First-principles data

HISS run on Ru3Zr2HfGe2Si (Amm2, orthorhombic) (remark: doubtful: the cell and its end members may not have kept one structure) finished: E_mix (ref. Hf3Ru3Ge2Si and Zr3Ru3Ge2Si, both P-62m) = -0.124 meV/atom
GGA-PBEsol run on Ru3ZrHf2Ge2Si (Amm2, orthorhombic) (remark: doubtful: the cell and its end members may not have kept one structure) finished: E_mix (ref. Hf3Ru3Ge2Si and Zr3Ru3Ge2Si, both P-62m) = 0.032 meV/atom